First-principles data

r2SCAN on r2SCAN+rVV10 geometries predicts that the reaction Si-O + HF → Si-F + H-O of one molecule with one Si-O bond in SiO2 (amorphous, ordinary density, from bond switching) (bond with min. E_TS among those tested) (remark: barely checked against measurements; the glass is a bond-switching model; probably about 0.2 eV too low, to judge by coupled cluster on molecules; the attacked bond doesn't fully break) has an activation barrier (from the molecule's lowest state beside the bond) of 0.62 eV. r2SCAN+rVV10 gives the reaction SiH3Cl(g) → SiH3* + Cl* (dissociative adsorption) at two bonded surface atoms (bare Si and bare Si) on otherwise H-covered Si(110) (1.25 nm² cell) (remark: this method missed its lab check on barriers) an activation barrier (from the adsorbed state) of 0.13 eV, a transition-state energy (relative to the separated reactants) of -0.27 eV, a reverse barrier of 2.14 eV and an overall barrier (largest rise from any state to a later one) of 0.13 eV.